compound & symmetry & functional & remark & result \\
\hline
cubic Ag3VSe4 (silver vanadium selenide) & P-43m & r2SCAN+SOC & - & valence split off energy 0.063 eV; valence spin splitting 0.00 meV; conduction spin splitting 0.00 meV \\
tetragonal Y-Ti-Co compound YTiCo & P4/nmm & r2SCAN & - & permittivity at 633 nm (ε1) -0.27; permittivity at 633 nm (ε2) 19 \\
tetragonal Pd-Pt-Ga compound Pd9PtGa2 & P4/mmm & r2SCAN & - & plasma frequency 3.58 eV; rms Fermi velocity 2.88 ×10⁵ m/s; resistivity times mean free path 12.8 ×10⁻¹⁶ Ω m²; lowest plasma frequency 3.09 eV; highest plasma frequency 3.80 eV; resistivity times mean free path along best axis 11.5 ×10⁻¹⁶ Ω m² \\
hexagonal H & P6_3/mmc & r2SCAN+rVV10 & - & electron mass (in the ab plane) 1.1 m_e; electron mass (along c) 0.51 m_e \\
orthorhombic Hf-Zr-Ir compound HfZr2Ir3 & Immm & r2SCAN & - & absorption of a small sphere in water (400 to 700 nm) 12 μm²/μm³; absorption of a small sphere in water (700 to 1350 nm) 4.4 μm²/μm³ \\
triclinic Rb2InTiI6 (rubidium indium titanium iodide) & P-1 & HSE06 & - & sizes of the largest moments within atomic spheres (Ti) 0.94 μB \\
C8H7CoNO5 & P-1 & HSE06 & - & calculated band gap 3.58 eV \\
triclinic K2TlVCl6 (potassium thallium vanadium chloride) & P-1 & r2SCAN+U+rVV10 & - & electrons per atom (filled shells, K 3p) 6.0; band centre from the valence band top (filled shells, K 3p) -12.34 eV; electrons per atom (filled shells, Tl 6s) 1.9; band centre from the valence band top (filled shells, Tl 6s) -3.24 eV; electrons per atom (filled shells, Tl 6p) 0.8; electrons per atom (filled shells, V 3d) 3.4 \\
Tl3Mn2I8 & C2/m & r2SCAN+U+rVV10 & - & energy of formation -0.63 eV/atom \\
trigonal LiAcBe2H8 (lithium actinium beryllium hydride) & P-3 & r2SCAN & - & gap slope with pressure -17.7 meV/GPa; calculated gap slope with log volume 0.41 eV; calculated least direct gap slope with log volume 0.08 eV; hydrostatic bulk modulus 23.1 GPa \\
SrPdAgSi2 & I-4m2 & r2SCAN & - & electrons per atom (filled shells, Pd 4d) 9.4; band centre from the Fermi level (filled shells, Pd 4d) -3.30 eV; electrons per atom (filled shells, Ag 4d) 9.7; band centre from the Fermi level (filled shells, Ag 4d) -5.54 eV; electrons per atom (filled shells, Si 3p) 3.3; band centre from the Fermi level (filled shells, Si 3p) -2.94 eV \\
orthorhombic SeTe3 & Pmmn & r2SCAN+rVV10 & - & plasma frequency 2.12 eV; rms Fermi velocity 4.67 ×10⁵ m/s; resistivity times mean free path 55.2 ×10⁻¹⁶ Ω m²; lowest plasma frequency 1.65 eV; highest plasma frequency 2.49 eV; resistivity times mean free path along best axis 41.3 ×10⁻¹⁶ Ω m² \\
monoclinic GeLi2Te4Zr & P2/m & r2SCAN+rVV10 & - & reflectance (450 nm) 39 %; reflectance (550 nm) 35 %; reflectance (633 nm) 40 %; reflectance (650 nm) 40 % \\
ZrNi2Sn2 & P4/nmm & r2SCAN & - & absorption of a small sphere in water (400 to 700 nm) 14 μm²/μm³; absorption of a small sphere in water (700 to 1350 nm) 5.7 μm²/μm³ \\
tetragonal Ba3O5P2U2 & I4/mmm & r2SCAN & - & net moment 0.00 μB/atom \\
monoclinic MnO8Se2 & C2/m & r2SCAN+rVV10 & - & energy of formation -0.86 eV/atom \\
triclinic TiCl3 (titanium chloride) & P-1 & r2SCAN+U+rVV10 & - & net moment 0.00 μB/atom \\
Pd3Zn4 & Immm & r2SCAN & - & states at the Fermi level per eV per atom of its element (Pd 4d) 0.14; states at the Fermi level per eV per atom of its element (Zn 3d) 0.006 \\
LaYRh2 & Amm2 & r2SCAN & metallic, and in good metals electrons carry most of the heat & bulk over shear modulus 3.71; longitudinal sound speed 3.91 km/s; transverse sound speed 1.74 km/s; mean sound speed 1.96 km/s; Debye temperature 208 K; minimum lattice thermal conductivity 0.52 W/(m K) \\
tetragonal Rh-Cu-Ga compound Rh5CuGa4 & P4/mmm & r2SCAN & - & electrons per atom (filled shells, Rh 4d) 8.4; band centre from the Fermi level (filled shells, Rh 4d) -2.81 eV; electrons per atom (filled shells, Cu 3d) 9.7; band centre from the Fermi level (filled shells, Cu 3d) -2.23 eV; electrons per atom (filled shells, Ga 4s) 1.0; band centre from the Fermi level (filled shells, Ga 4s) -7.97 eV \\
monoclinic HMn3O6 & Cm & HSE06 & - & calculated band gap 2.19 eV \\
monoclinic Ca-Y-Sn compound Ca2Y3Sn4 & P2_1/c & r2SCAN & - & energy of formation -0.84 eV/atom \\
rhombohedral CsIn2NpBr6 (cesium indium neptunium bromide) & R3 & r2SCAN+rVV10 & - & nearest neighbours (Np–Br) 2.88 Å; nearest neighbours (In–Br) 3.10 Å; nearest neighbours (Cs–Br) 3.47 Å \\
Li3CuAl2O6 & C2/m & r2SCAN & - & energy of formation -2.39 eV/atom \\